K2BaCuN6O12 (Fmmm), neutral K vacancy, 44-atom cell, from the pure elements; r2SCAN; formation energy: 3.57 eV
rock-salt ScN (Fm-3m), neutral N interstitial, 32-atom cell, Sc-rich; LDA (remark: doubtful: it includes the strain energy of another functional's geometry); formation energy: 7.47 eV
PdSn2 (Fm-3m), neutral Sn-on-Pd antisite, 24-atom cell, Sn-rich; PET-OMat-S (machine-learned potential); formation energy: 0.62 eV
VNbF6 (Fm-3m, #225), neutral F interstitial, relative to the pure elements, supercell of 32 atoms; LDA (remark: not the ground state; doubtful: it includes the strain energy of another functional's geometry); formation energy: -1.97 eV
GaNi4Zr (F-43m, #216), neutral Zr antisite on the Ni site, relative to the pure elements, supercell of 24 atoms; SCAN (remark: doubtful: it includes the strain energy of another functional's geometry); formation energy: 1.04 eV
InBi4Se7 (P-3m1), neutral Bi vacancy (site 2 of 2), 36-atom cell, from the pure elements; PET-OMat-S (machine-learned potential) (remark: doubtful: it includes the strain energy of another functional's geometry); formation energy: 2.80 eV
WMoO6 (P4mm, #99), neutral Mo-site vacancy, relative to the pure elements, supercell of 32 atoms; PBEsol (remark: doubtful: the cell's symmetry or starting geometry may have kept it from a lower structure); formation energy: 15.57 eV
ZrFe4Al8 (I4/mmm), neutral Fe-on-Al antisite (12-fold site), 26-atom cell, from the pure elements; r2SCAN (remark: doubtful); formation energy: 0.18 eV